Crystal; Symmetry; Case; Method; Remark; Result
gaseous LaCl; -; name: lanthanum monochloride; ωB97M-V//ωB97X-D3(BJ); "a ground state's spin is unsure; spin-contaminated"; electronic energy of the triplet relative to the singlet 0.17 eV
SiC (silicon carbide); P6_3mc; hydrogen interstitial at the 30-degree C-core basal-plane Shockley partial, 4H polytype, Burgers vector 1/3⟨1-100⟩, line along ⟨11-20⟩, glide plane (0001), core structure: glide set, with its core atoms paired along the line, one defect per 12.3 Å of line; HSE06 on r2SCAN geometries; "the same calculation in r2SCAN missed its lab check in Si; the core shifts or is rebuilt, so it depends on the defects' spacing"; "binding energy to the dislocation (positive if they attract, Fermi level at mid-gap, charge 0 at the core and +1 in the bulk) 2.51 eV; binding energy to the dislocation (positive if they attract, charge -1) 2.80 eV"
NH3 adsorbed on Al/Ir-terminated IrAl(110); -; -; detailed balance with unit sticking on RPBE//rev-vdW-DF2; the same calculation in rev-vdW-DF2 missed its lab check on binding energies; "log10 of the desorption rate constant in s⁻¹ (200 °C) 11.4; log10 of the desorption rate constant in s⁻¹ (300 °C) 12.0; log10 of the desorption rate constant in s⁻¹ (400 °C) 12.4"
Ba-doped monoclinic Hf0.5Zr0.5O2 (P21/c) with Ba on 3.12% of cation sites and charge-compensating vacancies on 1.56% of O sites; -; polar-phase (001) in-plane lattice, ε∥ = +1%, this phase in its lowest-energy epitaxial orientation, single quasirandom Zr16Hf15BaO63 supercell; r2SCAN+rVV10; not checked against measurements; "shortest edge of the pseudocubic cell 5.093 Å; middle edge of the pseudocubic cell 5.234 Å; longest edge of the pseudocubic cell 5.325 Å"
polar orthorhombic (Pca21) ZrO2 with Ba on 3.12% of the cation sites and compensating vacancies on 1.56% of the O sites; -; film orientation (001), biaxial strain +2%, one Zr31BaO63 SQS, switching path: uniform, polar ↔ spacer layer swap; r2SCAN+rVV10; not checked against measurements; "switching barrier 24.4 meV per formula unit; energy of the reversed state relative to the start, with the dopants left in place 19.1 meV per formula unit; spontaneous polarization (half the charge switched along c) 40.7 μC/cm²"
a-InGaZnO4 (cooled at 3 K/ps) with interstitial O; -; at a site where it rests at charge 0 as a peroxide ion, with O bonded to In at 2.19 Å, In at 2.22 Å, Zn at 2.26 Å, and O bonded to Ga at 2.10 Å, Zn at 2.11 Å, Fermi level at the conduction band minimum, against ½O2; hybrid DFT (HSE06); "a learned potential made the glass; not checked against measurements, and a related check on crystals missed; one site in one model"; "formation energy (charge 0) 1.00 eV; formation energy (charge -2) -1.12 eV"
the gas-phase dissociative ionization e⁻ + InMe(AsH3) → InMe⁺ + AsH3 + 2 e⁻; -; -; r2SCAN-D4//ωB97X-D3(BJ); not checked against measurements; thermochemical threshold energy at 0 K 7.39 eV
reactant complex of the gas-phase ligand exchange Ni(CH2CHCH2)Cp + Al(CH3)3 → Ni(CH3)Cp + Al(CH2CHCH2)(CH3)2; -; total electron spin 0; PBE0-D3(BJ)//ωB97X-D3(BJ); not checked against measurements; enthalpy at 298 K relative to the separated reactants -26.6 kJ/mol
tetragonal (P42/nmc) HfO2 with Al on 3.12% of the cation sites and Ta on 3.12% of the cation sites; -; stress-free, one quasi-random Hf30AlTaO64 cell; hybrid DFT (HSE06); "not checked against measurements; the tetragonal cell is distorted, and is tetragonal only on average"; calculated band gap (counting any defect levels) 5.71 eV
amorphous TiO2 with 4.1×10¹⁴ OH/cm²; -; "reaction [C4H9O3P]H* + MoO2Cl2 → [C4H9O3P]MoO2Cl* + HCl at a full inhibitor layer of butylphosphonic acid (bound by BuPO3H2 + OH* → PC4H10O3* + H2O; 3.4 per nm²), in-plane cell area 1.46 nm², pressure of the gas 10 Pa"; transition-state theory on HSE06-D3(BJ)//r2SCAN+rVV10; "not checked against measurements; a chelated product may be lower; from a constrained structure, not a true saddle; one patch of a glass that a learned potential made; the products lie above the transition state; the separated products may be too high; with estimated vibrations"; "log10 of the net rate per site in s⁻¹, ignoring competing reactions (250 °C) -0.6; log10 of the net rate per site in s⁻¹, ignoring competing reactions (400 °C) 0.0; log10 of the net rate per site in s⁻¹, ignoring competing reactions (550 °C) 0.4"
second intermediate in the aqueous cleavage of the Ge-H bond of Ge(SiH3)F2-H (a cluster model of SiGe) by HF2⁻; -; "3 further explicit waters, etchant at 1 mol/L, associative path; at this point: adduct"; B3LYP-D4/C-PCM; -; Ge-H distance (bond to the leaving group) 1.537 Å
the reaction SiH2CH2CHCH2* → SiHCH2CHCH2* + H* on Si-terminated PtSi(011) (axes b < a < c); -; -; rev-vdW-DF2; not checked against measurements; reaction energy (each species adsorbed separately) -0.50 eV
GaAs(001)/AlAs heterostructure with AlAs pseudomorphic to GaAs; -; interface #1; hybrid DFT (HSE06); not checked against measurements; conduction band offset (CBM of AlAs less that of GaAs) 0.22 eV
rutile stannic oxide; -; substitutional chlorine on the oxygen site; hybrid DFT (HSE06); "a further charge may be stable; this method missed its lab check"; "highest stable charge 1 e; lowest stable charge 0.00 e"
amorphous GeSe2 with one added Mo atom; -; charge state q = 0, lowest-energy site per supercell, averaged over supercells; PBEsol on r2SCAN geometries; "not checked against measurements; a learned potential made the glass; the guest binds to a flaw of the glass in some cells; the glass settled further in some cells"; "solution energy (against bulk Mo) -0.16 eV; solution energy (against a free Mo atom) -7.28 eV"
N dangling bond (backed by two Si) near the interface of Si3N4 on the polar faces of Al0.25Ga0.75N; -; 3.3 Å into the amorphous Si3N4 from interface 2, the N face, (000-1), of Al0.25Ga0.75N against Si3N4, total charge 0, reaction: N• + H2 → N-H + H; LC-ωPBE; "one path at one site in one model; the released atom ends up bonded, not free; an end point may not be fully relaxed; the path dips below its end; not checked against measurements"; energy of the final state relative to the neutral dangling bond alone and H2 in the gas -1.21 eV
dimerized Si0.5Ge0.5(100) (2×1) with one H at each end of every dimer, after O adsorption at an areal density of 6.5 atoms per nm²; -; surface unit cell of 1.23 nm²; RPBE//r2SCAN+rVV10; "a rebuilt layer, which a real surface needn't reach; one random arrangement of the alloy; r2SCAN+rVV10 missed its lab check on level shifts"; shift of the vacuum level from the unmodified surface (against the potential deep in the slab) 0.23 eV
AlN (aluminum nitride); -; substitutional technetium on the aluminum site, lowest-energy configuration for each charge state; hybrid DFT (HSE06); not checked against measurements; "transition level above valence band (+1/0) 2.83 eV; pressure coefficient of the transition level's height above the valence band (+1/0) 2 meV/GPa; pressure coefficient of the transition level's depth below the conduction band (+1/0) 42 meV/GPa"
monoclinic (P21/c) ZrO2 with Y on 6.25% of the cation sites, Gd on 6.25% of the cation sites and compensating vacancies on 3.12% of the O sites; -; stress-free, one quasi-random Zr28Y2Gd2O62 cell; r2SCAN+rVV10; -; "mean static permittivity (at fixed strain) 19.4; lowest principal static permittivity (at fixed strain) 16.7; middle principal static permittivity (at fixed strain) 20.0; highest principal static permittivity (at fixed strain) 21.6"
orthorhombic Ge5Y3; -; structure optimized with r2SCAN, axes chosen so that b > c > a; hybrid DFT (HSE06); -; "ballistic conductance per area (across the (001) plane) 0.147 ×10¹⁵ S/m²; ballistic conductance per area (across the (100) plane) 0.220 ×10¹⁵ S/m²; ballistic conductance per area (across the (010) plane) 0.319 ×10¹⁵ S/m²; ballistic conductance per area (across the (110) plane) 0.236 ×10¹⁵ S/m²; ballistic conductance per area (across the (101) plane) 0.221 ×10¹⁵ S/m²; ballistic conductance per area (across the (011) plane) 0.244 ×10¹⁵ S/m²"
zinc blende GaN with Zn on 33.3% of the cation sites and Ta on 16.7% of the cation sites; -; stress-free, one quasi-random Ga24Zn16Ta8N48 cell; r2SCAN+rVV10; -; "effective coordination number of N 3.8; mean bond length of N 1.970 Å"
+2 charged peroxide defect (self-trapped holes) in amorphous indium gallium zinc oxide (In:Ga:Zn = 2:1:1); -; on atoms up to a few Å from a valence-band-edge O atom initially bound to Zn at 1.90 Å, Ga at 1.97 Å and In at 2.05 Å; DFT (r2SCAN); "a learned potential made the glass; not checked against measurements, and a related check on crystals missed; a single hole may be bound too weakly; one site in one model; the holes would rather be in the valence band"; effective correlation energy U 0.03 eV
substitutional P on the Sc sublattice at the Σ3 (112)/[1-10] STGB in L1_2 Al3Sc; -; 1.64 nm² per solute atom; DFT (PBEsol); "not checked against measurements; the cut leaves faces that lie above the crystal's plain ones"; Rice-Wang change in the work of separation per solute atom (negative if embrittling) (solute at its most stable site on either fracture surface) -1.22 eV
the reaction SiCl2F2* → SiClF2* + Cl* on Ru/Si-terminated CsCl-type RuSi(110); -; -; rev-vdW-DF2; not checked against measurements; reaction energy (each species adsorbed separately) -0.97 eV
beryllium–cadmium neutral-atom pair in isolation; -; head-on impact, CM-frame energies, lowest electronic state obtained; scalar-relativistic MP2; not checked against measurements; "distance of closest approach (at 3 eV) 1.772 Å; distance of closest approach (at 10 eV) 1.370 Å; distance of closest approach (at 30 eV) 1.065 Å; distance of closest approach (at 300 eV) 0.568 Å; distance of closest approach (at 1000 eV) 0.3631 Å; distance of closest approach (at 3000 eV) 0.2258 Å"
clean (100) surface of TiC; -; "HfCl4 adsorbed on a full inhibitor layer of butanethiol (bound by BuSH → C4H9S* + H*; 2.5 per nm²), in-plane cell area 1.21 nm², pressure of the gas 10 Pa"; transition-state theory on rev-vdW-DF2//r2SCAN+rVV10; "not checked against measurements; with estimated vibrations"; log10 of the equilibrium fractional coverage by the intact molecule, ignoring reactions (250 °C) 0.0
Si (silicon); -; interstitial chlorine atom, charge state +1, free-carrier scattering neglected, defect concentration 1 × 10²⁰ cm⁻³; HSE06 (partly with r2SCAN force constants) + T-matrix and Boltzmann transport; "the same calculation in r2SCAN missed its lab check on dopants that give free carriers; from a small supercell, whose images affect the defect strongly; rough, as an atom is too loosely held to be harmonic"; lattice thermal conductivity at 300 K (with only the defect's force-constant change, as if it had no mass) 117 W/(m K)
bixbyite In2O3; Ia-3; Y migration by the vacancy mechanism, path: the lowest for long-range travel, on In's site, paired with a vacancy of In, charge -3; DFT (r2SCAN); "a rival form or path lies close; not checked against measurements"; "migration volume (positive if pressure raises the barrier) -1.2 Å³; slope of the migration barrier with tensile biaxial strain in the (001) plane (minimum over orientations) -145 meV/%; slope of the migration barrier with tensile biaxial strain in the (001) plane (maximum over orientations) 174 meV/%; slope of the migration barrier with tensile strain under uniaxial stress along [110] (minimum over orientations) -62 meV/%; slope of the migration barrier with tensile strain under uniaxial stress along [110] (maximum over orientations) 107 meV/%"
amorphous In-Ga-Zn oxide (In:Ga:Zn = 1:1:2); -; "O atom (bonded to 2 In and 1 Ga; 2.46 Å from the defect) at interstitial H (charge -1; as H on metal; nearest metals Ga at 1.7 Å, In at 1.9 Å, Zn at 2.7 Å, In at 3.1 Å and Zn at 3.2 Å)"; HSE06 on r2SCAN geometries; "such values missed their lab check; a learned potential made the glass; usually not the lowest form at this charge"; quadrupole coupling C_Q of ¹⁷O 5.96 MHz
bond scission of adsorbed BHCl that gives BH* and Cl* on cobalt (0001); -; -; harmonic transition-state theory on rev-vdW-DF2; this method missed its lab check on barriers; "log10 of the forward rate constant in s⁻¹ (200 °C) 7.6; log10 of the forward rate constant in s⁻¹ (300 °C) 8.4; log10 of the forward rate constant in s⁻¹ (400 °C) 9.0; log10 of the backward rate constant in s⁻¹ (300 °C, per site at unit coverages) 6.4"
SiH3Br on Si-terminated Mo5Si3(110); -; -; rev-vdW-DF2; this method missed its lab check; "adsorption energy (negative if bound) -1.35 eV; formation energy (against SiH4(g), HBr(g) and H2(g)) -2.08 eV"
Langmuir–Hinshelwood step acac(a) + CH3OH(a) → Hacac(a) + CH3O(a) over Mo(321); -; Hacac: acetylacetone (enol), acac: acetylacetonate; RPBE//rev-vdW-DF2; -; activation barrier from the separately adsorbed reactants 0.62 eV